DFT-r2SCAN run on cubic boron nitride, hydrogen in an interstitial position paired with beryllium incorporated on the boron sublattice, charge 0 finished: q_Bader(N) averaged over 2 atoms 2.7 Å from the defect center = -2.19 e, Bader atomic charge at a single B site (distance to defect centre: 2.8 Å) = 2.20 e, q_Bader(B) averaged over 2 atoms 2.9 Å from the defect center = 2.19 e
r2SCAN on r2SCAN+rVV10 geometries run on hydroxylated α-Al2O3(0001) surface with 15.3 bridging OH groups per nm², N atom (in a molecule with no bond to the surface; bonded to 2 C) of intact adsorbed 1,2,4-triazole, coverage 0.73 per nm² finished: N Bader charge (ground state) = -1.25 e, N Bader charge (core-hole state, incl. hole charge) = -1.11 e, Bader electrons gained by the adsorbate upon core-hole creation (overestimates the charge transfer) = 0.07
r2SCAN on r2SCAN+rVV10 geometries run on AlN(10-10), with one NH2 on each top Al and one H on each top N, surface N atom (bonded to H and Al, and to Si of the adsorbate; accepting 2 H bonds from N, donating an H bond to N; level with the adsorbate-free surface's top heavy atom) beside the adsorbed product of the step N-H* + SiH(NMe2)3 → N-SiH(NMe2)2* + HNMe2, coverage 1.08 per nm² (remark: the product may have lower forms) finished: N Bader charge (ground state) = -1.98 e, N Bader charge (core-hole state, incl. hole charge) = -1.57 e
r2SCAN on r2SCAN+rVV10 geometries run on H-covered Ge(100)-p(2×1) with all dimers doubly occupied (one H per dimer Ge), N atom (in F2N; bonded to 2 F, and to Ge of the surface) of reacted NF3 (split into F2N (on Ge) and F (on Ge)), coverage 0.78 per nm² (remark: other products may be lower) finished: N Bader charge (ground state) = 0.18 e
DFT-r2SCAN run on wurtzite gallium mononitride, scandium incorporated on the gallium sublattice paired with fluorine incorporated on the nitrogen sublattice, charge +2 finished: q_Bader(N) averaged over 3 atoms 2.6 Å from the defect center = -1.65 e, q_Bader(Ga) averaged over 3 atoms 2.7 Å from the defect center = 1.60 e, Bader atomic charge at a single N site (distance to defect centre: 3.0 Å) = -1.62 e, q_Bader(N) averaged over 4 atoms 3.3 Å from the defect center = -1.60 e, Bader atomic charge at a single Ga site (distance to defect centre: 3.4 Å) = 1.62 e, q_Bader(N) averaged over 2 atoms 3.7 Å from the defect center = -1.60 e
r2SCAN on r2SCAN+rVV10 geometries run on amorphous SiO2 with 4.1 OH per nm², N atom (in C2H6NSb; bonded to 2 C and Sb) of the adsorbed product of the step O-H* + O-Sb(NMe2)2* → (O)2Sb(NMe2)* + HNMe2 (earlier: Sb(NMe2)3 binds at O-H and loses NMe2 as HNMe2), coverage 0.69 per nm² (remark: one small patch, and a learned potential made the glass; the surface is metastable, as it has a lower form; the product may have lower forms; less sure, as electrons probably drifted into a level that the hole pulls down) finished: N Bader charge (core-hole state, incl. hole charge) = -1.20 e, Bader electrons gained by the adsorbate upon core-hole creation (overestimates the charge transfer) = 0.18